With DFT (r2SCAN), we obtain for Co16Al15B in #13 a net spin moment of 0.00 μB per atom.
With DFT (PBEsol), we obtain for KPtGa6 in #123 a bulk modulus B of 64 GPa.
With DFT (r2SCAN), we obtain for NdPa4O10 in #166 a density of 9.94 g/cc, a formation energy with respect to competing phases of 1 meV/atom and a D(EF) of 0.44 per eV per atom.
With DFT (r2SCAN), we obtain for the (31-1) surface of Ti2V2C3 in C2/m a surface formation energy of 2.13 J/m^2.
Calculations on GeNb2Mo4S12 in #58 with DFT (r2SCAN) yield a net spin moment of 0.00 μB per atom.
Calculations on Au3AsS3 in R3c with DFT (r2SCAN) yield a bulk modulus B of 35 GPa.
Calculations on Ca5Tb4Ge10 in #38 with DFT (r2SCAN) (remark: 4f moments left out) yield a maximum magnetic moment on an individual atom of 0.06 μB, a saturation magnetisation μ_0M_s of 0.02 T and a magnitude of the spin polarisation P at the Fermi energy of 1 %.
With r²SCAN+U, we obtain for MgFeV2O8 in #2 a ΔHf of -2.19 eV/atom.
Calculations on Ca6RuO8 in #225 with DFT (r2SCAN) yield a V/N of 14.0 A^3/atom.
With DFT (PBEsol), we obtain for Ra2TeO5 in #62 a bulk modulus B of 83 GPa.
Calculations on cubic La2O3 in Ia-3 with DFT (r2SCAN) yield a r2SCAN full-QHA average linear CTE at room temperature of 7.8 ppm/K and an absolute ratio of negative- to positive-Grüneisen mode contributions to thermal expansion at room temperature, calculated with r²SCAN of 4 %. When La2O3 (P-3m1) is measured, the linear thermal expansion coefficient is 11.9 10⁻⁶/K (298 to 1053 K).
Calculations on Rb2PdGeO4 in #2 with DFT (r2SCAN) yield a net spin moment of 0.00 μB per atom.
With r²SCAN+rVV10, we obtain for Cd2Be2TeSe3 in #5 a density of 5.42 g/cc, a formation energy with respect to competing phases of 69 meV/atom and an E_coh of 3.34 eV/atom.
Calculations on Ca14SnGe17O48 in #1 with DFT (r2SCAN) yield a calculated band gap Eg of 1.82 eV.
With DFT (r2SCAN), we obtain for Hf8CuAu3 in P4/mmm a bulk modulus B of 139 GPa.
With r²SCAN+rVV10, we obtain for Ca4MgTe5 in #166 a density of 4.43 g/cc, a formation energy with respect to competing phases of 33 meV/atom and an E_coh of 4.03 eV/atom.